First-principles data

low-cristobalite SiO2(101) carrying 4.9 single (Q³) SiOH groups per 100 Å², reaction O-BH2* + NH3 → O-BH(NH2)* + H2 (co-reactant's ligand exchange; following O-H* + BH3 → O-BH2* + H2; the grafted B is bonded to one O of the surface), in-plane supercell area of 1.63 nm² | HSE06-D3(BJ)//r²SCAN+rVV10 with a ωB97M-V cluster correction (remark: not checked against measurements) | adsorption energy before reaction (negative if bound): -1.30 eV | reaction energy (from the separated reactants to the separated products): -1.29 eV | reaction energy (from the separated reactants to the adsorbed products, before desorption): -1.33 eV | desorption energy of the gaseous product: 0.04 eV
(2×1) Ge(100) with one fluorine atom chemisorbed on each atom of the surface dimers, etch step (*Ge)2(*GeF)GeF + NH3(g) → (*Ge)2(*GeF)Ge(NH2) + HF(g) (NH3 replacing F), simulation cell of 1.28 nm² | rev-vdW-DF2//r²SCAN+rVV10 (remark: not checked against measurements) | adsorption energy before reaction (negative if bound): -0.94 eV | reaction energy (from the separated reactants to the separated products): 0.20 eV | reaction energy (from the separated reactants to the separated products, at the best site found): 0.13 eV | reaction energy (from the separated reactants to the adsorbed products, before desorption): -0.44 eV | desorption energy of the gaseous product: 0.64 eV